Computed values

At the DFT (r2SCAN) level, tetragonal Ta2Nb2Mn (space group I4/mmm) shows a d_NN(Ta–Mn) of 2.69 Å and a shortest Nb–Nb distance of 2.79 Å.
According to DFT (r2SCAN), hexagonal Lu3Co11B4 (space group P6/mmm) has a d_NN(Co–B) of 2.03 Å, a shortest Co–Co distance of 2.40 Å and a d_NN(Lu–Co) of 2.85 Å.
At the DFT (r2SCAN) level, trigonal Cs2NaIrH6 (space group P-3m1) shows a d_NN(Ir–H) of 1.69 Å, a d_NN(Na–H) of 2.32 Å and a d_NN(Cs–H) of 3.09 Å.
According to DFT (r2SCAN), YMgAuGa (space group F-43m) has a d_NN(Mg–Au) of 2.98 Å, a d_NN(Y–Au) of 2.98 Å and a d_NN(Y–Ga) of 2.98 Å.
According to DFT (r2SCAN), tetragonal La14ZnIn (space group P4/mmm) has a d_NN(La–Zn) of 3.56 Å, a shortest La–La distance of 3.59 Å and a d_NN(La–In) of 3.61 Å.
At the DFT (r2SCAN) level, tetragonal Ta4CuSi (space group I422) shows a d_NN(Cu–Si) of 2.49 Å and a d_NN(Ta–Cu) of 2.65 Å.
According to DFT (r2SCAN), Ra2NdPtO6 (space group Fm-3m) has a d_NN(Pt–O) of 1.99 Å, a d_NN(Nd–O) of 2.31 Å and a d_NN(Ra–O) of 3.05 Å.
At the DFT (r2SCAN) level, tetragonal LaY2MgO (space group P4/mmm) shows a d_NN(Y–O) of 2.42 Å, a d_NN(La–O) of 2.56 Å and a d_NN(La–Mg) of 3.43 Å.
At the DFT (r2SCAN) level, weberite-type Na2Te2O7 shows a d_NN(Te–O) of 1.83 Å and a d_NN(Na–O) of 2.26 Å.
At the DFT (r2SCAN) level, Sc2Au3In (space group P-3m1) shows a d_NN(Sc–Au) of 2.81 Å and a d_NN(Au–In) of 2.92 Å.
At the r²SCAN+rVV10 level, orthorhombic Cs8Au2S3 (space group Cmmm) shows a d_NN(Cs–S) of 3.34 Å and a d_NN(Cs–Au) of 3.54 Å.
At the r²SCAN+rVV10 level, monoclinic C12H10Cl2N2S2 (space group Cc) shows a d_NN(H–N) of 1.01 Å, a d_NN(C–H) of 1.08 Å, a d_NN(C–N) of 1.35 Å, a shortest C–C distance of 1.38 Å, a d_NN(C–Cl) of 1.73 Å and a d_NN(C–S) of 1.75 Å.
According to DFT (r2SCAN), monoclinic NaZnPO4 (space group P21/c) has a d_NN(P–O) of 1.53 Å, a d_NN(Zn–O) of 1.93 Å and a d_NN(Na–O) of 2.28 Å.
According to DFT (r2SCAN), tetragonal Ta2IrAu (space group P4/mmm) has a d_NN(Ta–Ir) of 2.78 Å and a shortest Au–Au distance of 2.85 Å.
At the r²SCAN+rVV10 level, tetragonal LaRuSb2 (space group P4/nmm) shows a d_NN(Ru–Sb) of 2.61 Å, a shortest Sb–Sb distance of 3.13 Å and a d_NN(La–Sb) of 3.34 Å.
According to r²SCAN+rVV10, trigonal TbTmGeCl2 (space group P3m1) has a d_NN(Tm–Cl) of 2.78 Å, a d_NN(Tm–Ge) of 2.80 Å and a d_NN(Tb–Cl) of 2.81 Å.
At the r²SCAN+rVV10 level, monoclinic Cs2Sm2ZrS6 (space group C2/m) shows a d_NN(Zr–S) of 2.60 Å, a d_NN(Sm–S) of 2.79 Å and a d_NN(Cs–S) of 3.45 Å.
According to DFT (r2SCAN), MnRu2Ir5 (space group I4/mmm) has a d_NN(Ru–Ir) of 2.67 Å and a d_NN(Mn–Ir) of 2.69 Å.
According to DFT (r2SCAN), Ba2CaUO6 (space group P21/c) has a d_NN(U–O) of 2.08 Å, a d_NN(Ca–O) of 2.33 Å and a d_NN(Ba–O) of 2.69 Å.
According to DFT (r2SCAN), orthorhombic MgHf6Rh5 (space group Immm) has a d_NN(Hf–Rh) of 2.66 Å and a d_NN(Mg–Hf) of 2.86 Å.
At the DFT (r2SCAN) level, tetragonal CaPt2In7 (space group I4/mmm) shows a d_NN(Pt–In) of 2.76 Å and a d_NN(Ca–In) of 3.21 Å.
At the r²SCAN+rVV10 level, triclinic C22H24N2O8 (space group P-1) shows a d_NN(H–O) of 1.01 Å, a d_NN(C–H) of 1.08 Å, a d_NN(C–O) of 1.22 Å and a d_NN(C–N) of 1.34 Å.
According to r²SCAN+rVV10, orthorhombic SnTe2Se (space group Cmcm) has a d_NN(Sn–Se) of 2.85 Å and a shortest Te–Te distance of 3.03 Å.
At the DFT (r2SCAN) level, monoclinic Sr3Pd3Cu (space group C2/m) shows a d_NN(Pd–Cu) of 2.54 Å, a shortest Pd–Pd distance of 2.76 Å and a d_NN(Sr–Pd) of 3.10 Å.
At the DFT (r2SCAN) level, monoclinic TiNb10 (space group C2/m) shows a shortest Nb–Nb distance of 2.79 Å and a d_NN(Ti–Nb) of 2.85 Å.
At the DFT (r2SCAN) level, tetragonal YCo2RuC (space group P4/mmm) shows a d_NN(Co–C) of 1.98 Å, a d_NN(Ru–C) of 2.05 Å and a d_NN(Y–Ru) of 2.80 Å.
At the DFT (r2SCAN) level, La3Cu4Sb4O2 (space group I4/mmm) shows a d_NN(La–O) of 2.42 Å, a d_NN(Cu–Sb) of 2.58 Å and a d_NN(La–Sb) of 3.36 Å.
According to DFT (r2SCAN), Zr2TiNi2Pd2As4 (space group Pm) has a d_NN(Ni–As) of 2.38 Å, a d_NN(Pd–As) of 2.50 Å, a d_NN(Ti–As) of 2.50 Å and a d_NN(Zr–As) of 2.73 Å.
According to DFT (r2SCAN), monoclinic Ti2Pd6Au (space group C2/m) has a d_NN(Ti–Pd) of 2.68 Å, a d_NN(Pd–Au) of 2.75 Å and a shortest Pd–Pd distance of 2.77 Å.
At the DFT (r2SCAN) level, monoclinic CsRbTiO3 (space group C2/c) shows a d_NN(Ti–O) of 1.78 Å, a d_NN(Rb–O) of 2.73 Å and a d_NN(Cs–O) of 2.92 Å.
According to DFT (r2SCAN), orthorhombic Y6Fe2Ga (space group Immm) has a shortest Fe–Fe distance of 2.19 Å, a d_NN(Y–Fe) of 2.85 Å and a d_NN(Y–Ga) of 3.05 Å.
At the r²SCAN+U level, monoclinic NiFeNbO4F2 (space group Pm) shows a d_NN(Nb–O) of 1.85 Å, a d_NN(Fe–O) of 1.90 Å, a d_NN(Ni–F) of 1.98 Å, a d_NN(Ni–O) of 2.01 Å and a d_NN(Fe–F) of 2.03 Å.